{"formula": "orthorhombic B4 Mo1 Nb1 Ti2", "sg": "Amm2", "xc": "r2SCAN+D3(BJ)", "mean atomic volume [Å³/atom]": 10.5}